{"compound": "RhSbO4", "space_group": "P21/c", "system": "(010) slab, 9.2 Å slab", "method": "HSE06", "theoretical smallest valence-to-conduction band gap at the same k-point [eV]": 2.225}
{"compound": "Ga3Al2As3PSb", "space_group": "C2", "method": "MACE-MPA-0+D3(BJ) (machine-learned potential)", "longitudinal sound speed in the polycrystalline material [km s⁻¹]": 5.175, "polycrystalline transverse sound velocity [km s⁻¹]": 2.747, "Debye characteristic temperature from elastic data [K]": 320.0}
{"compound": "Ta2CSb2", "space_group": "R-3m", "system": "2D slab, 1L", "method": "r2SCAN+D3(BJ)", "remark": "doubtful", "work function [eV]": 4.49}
{"compound": "hafnium diantimonide", "space_group": "P4/nmm", "method": "PBEsol", "density of states within about 0.4 eV of the Fermi energy [states/eV per atom]": 0.346}
{"compound": "Pb3S2Br2", "space_group": "C2/m", "method": "r2SCAN", "cell volume per atom [Å³/atom]": 33.2}
{"compound": "PdP2S6", "space_group": "C2", "system": "2D slab, 2 monolayers", "method": "rVV10", "orientationally averaged effective hole mass (harmonic average) [m0]": 0.769}
{"compound": "hexagonal tungsten disilicide", "space_group": "P6222", "system": "Au_{Si}, site fraction 1/18", "method": "WC", "remark": "doubtful: it includes the strain energy of another functional's geometry", "energy of substitution [eV]": 1.32}
{"compound": "AlBiS2", "space_group": "R-3m", "system": "(11-20) slab, 10.5 Å slab", "method": "HISS", "theoretical smallest valence-to-conduction band gap at the same k-point [eV]": 1.258}
{"compound": "HfTiFeIr", "space_group": "F-43m", "method": "PBEsol", "a [angstrom]": 6.224, "calculated density [g cm⁻³]": 13.07, "⟨dNN⟩ [angstrom]": 2.695, "minimum distance between any two atoms [angstrom]": 2.695}
{"compound": "Cd2SnSiP4", "space_group": "I-4", "system": "(100) slab, 8.6 Å slab", "method": "PBEsol", "conduction band minimum below the vacuum level [eV]": 4.19}
{"compound": "Ag2PbMnCl6", "space_group": "R-3", "method": "r2SCAN+rVV10", "theoretical energy band gap [eV]": 3.09}
{"compound": "B-vanadia", "space_group": "C2/c", "system": "N_{O} (site 1 of 3), doped with 10% nitrogen", "method": "r2SCAN+rVV10", "net spin magnetization integrated over the cell [μB]": 1, "largest single-site spin moment (m_max) [μB]": 0.639}
{"compound": "La4GaSn3", "space_group": "Pmm2", "system": "Si_{Ga}, site fraction 1/4", "method": "PBEsol", "energy of substitution [eV]": -0.17}
{"compound": "CdHgZn3Te5", "space_group": "R3m", "system": "(11-20) slab, 6.6 Å slab", "method": "HISS", "theoretical energy band gap [eV]": 2.44}
{"compound": "ZrCrNi4", "space_group": "F-43m", "system": "neutral Ni-on-Zr antisite, 24-atom cell", "method": "HSE06", "remark": "not the ground state", "density of states within about 0.4 eV of the Fermi energy [states/eV per atom]": 0.466, "spin polarization near EF [%]": -24.24, "net spin magnetization integrated over the cell [μB]": 25.19, "largest single-site spin moment (m_max) [μB]": 3.740}
{"compound": "Cu3NiTe4", "space_group": "P-43m", "system": "Sb_{Te}, site fraction 1/16", "method": "PBEsol", "energy of substitution [eV]": 0.44}
{"compound": "Ca5Ge3H", "space_group": "I4/mcm", "system": "V_{Ge}^{×} (9-fold site), 36-atom supercell, elemental reference states", "method": "LDA", "remark": "doubtful: it includes the strain energy of another functional's geometry", "E_f [eV]": 1.37}
{"compound": "Al5Se8", "system": "(001)-oriented slab, film thickness ~10 Å", "method": "PBEsol", "a [angstrom]": 7.334, "⟨dNN⟩ [angstrom]": 2.446, "z_max − z_min of the atomic positions [angstrom]": 8.318}
{"compound": "Au2CuAlTe4", "space_group": "I-42m", "system": "Sn substituting for Cu, 1 in 4", "method": "SCAN+rVV10", "remark": "doubtful: it includes the strain energy of another functional's geometry", "energy of substitution [eV]": 0.27}
{"compound": "MgSiPAs", "system": "(010)-oriented slab, film thickness ca. 8 Å, Miller indices {110} referred to the underlying tetragonal lattice", "method": "HSE12", "ionization energy [eV]": 5.85}
{"compound": "Mg3MnO4", "space_group": "I4/mmm", "system": "(100) slab, 8.5 Å slab", "method": "HSE06", "remark": "not the ground state", "net magnetic moment μ [Bohr magnetons per atom]": 0.62}
{"compound": "W3S2Te2Se2", "space_group": "Imm2", "method": "r2SCAN+rVV10", "remark": "doubtful: the gap is so narrow that the bands may be inverted", "electron effective mass [m0]": 0.40}
{"compound": "Al3C", "space_group": "R-3m", "system": "Si_{Al} (12-fold site), site fraction 1/21", "method": "HSE06", "density of states within about 0.4 eV of the Fermi energy [states/eV per atom]": 0.191}
{"compound": "Ta5Se8", "space_group": "C2/m", "system": "Cl_{Se} (site 1 of 3), site fraction 1/16", "method": "PBEsol", "density of states within about 0.4 eV of the Fermi energy [states/eV per atom]": 0.562}
{"compound": "Cd9SnSe8", "space_group": "R3m", "system": "well-separated dopants", "method": "r2SCAN", "largest single-site spin moment (m_max) [μB]": 0.463}
{"compound": "silicon dioxide", "space_group": "Pnnm", "system": "Al_{Si}, site fraction 1/16", "method": "HSE06", "theoretical largest gap near EF [eV]": 5.358, "theoretical E_gap (HOMO-LUMO) [eV]": 1.793, "net spin magnetization integrated over the cell [μB]": 1, "largest single-site spin moment (m_max) [μB]": 0.403, "experimental value": "undoped SiO2 (quartz, P3121): band gap = 9.0 eV (approximate)"}
{"compound": "NiAgSe3", "space_group": "C2/m", "system": "(010) slab, 5.8 Å slab", "method": "r2SCAN", "density of states within about 0.2 eV of the Fermi energy [states/eV per atom]": 0.290}
{"compound": "Mg3SSe2", "space_group": "Immm", "system": "(100) slab, 5.7 Å slab", "method": "r2SCAN", "theoretical smallest valence-to-conduction band gap at the same k-point [eV]": 0.913}
{"compound": "BaGa2Al4", "system": "(110)-oriented slab, ca. 9 Å thick, in the ordered crystal's own setting", "method": "MS-B86bl", "work function [eV]": 3.82}
{"compound": "Mg2Cd2ZnS5", "space_group": "Imm2", "system": "Cl substituting for S (site 5 of 5), 1 in 15", "method": "r2SCAN+rVV10", "remark": "doubtful: it includes the strain energy of another functional's geometry", "energy of substitution [eV]": 1.34}
{"compound": "Ga2NP", "space_group": "Pmc21", "system": "(110) slab, 15.2 Å slab", "method": "PBEsol", "conduction band minimum below the vacuum level [eV]": 4.30}
{"compound": "Fe2Pt2Ni3", "space_group": "I4/mmm", "method": "PBEsol", "net magnetic moment μ [Bohr magnetons per atom]": 1.13}